Simulation summary

| crystal | space group | method | remark | N(E) within ~0.2 eV of EF [states/eV per atom] |
|---|---|---|---|---|
| germanium ditelluride (GeTe2) | No. 186 | rVV10 | doubtful | 0.777 |